Compound, Symmetry, Method, Remark, Magnetic moment per atom [Bohr magnetons per atom]
InHf2NbO8, P1, r2SCANh, -, 0.00
Fr3AlCl6, P2_1/c, r2SCAN+rVV10, -, 0.00
MnFeSe2, Cm, r2SCAN+rVV10, -, 0.00
LiBi3O4I2, Amm2, r2SCAN+rVV10, -, 0.00
Ni3Cr2O8, R-3m, r2SCAN+U, the magnetic order is undecided, 0.31
Ac2NiPdO6, P2_1/c, r2SCAN+U, -, 0.00
TlBiO2, P4mm, HSE06+D3, -, 0.00
HfVMo, Imma, PBE, -, 0.00
Be2ReO5F, P-1, r2SCAN+rVV10, -, 0.00
titanite-type MnSi2O5, -, r2SCAN+U, -, 0.00
CoRhO(PO4), C2/c, r2SCAN, -, 0.00
defect chalcopyrite ZnGa2Se4, -, r2SCAN, -, 0.00
Gd2RuGe2, C2/m, r2SCAN, -, 2.98
Mn2SnSb, P63/mmc, r2SCAN, -, 0.00
Cu2PdTe2I2, P-3m1, r2SCAN+rVV10, -, 0.00
EuPdAl4, Cmcm, r2SCAN, -, 0.00
LuMg2TaN4, P4_122, r2SCAN, -, 0.00
Bi2SnO5, C2/c, r2SCAN, -, 0.00
CsCu2I3, Cmcm, r2SCANh, -, 0.00
Sr2FeO3Br, P4/nmm, r2SCAN+rVV10, -, 0.00
Rb2TlAgS2, C2, r2SCAN, -, 0.00
natisite-type Li2VSiO5, -, r2SCAN+U, the magnetic order is undecided, 0.00
Zn(IO3)(OH), Cc, r2SCAN+D4, -, 0.00
SrCrF4, I4/mcm, r2SCAN+U+rVV10, the magnetic order is undecided, 0.67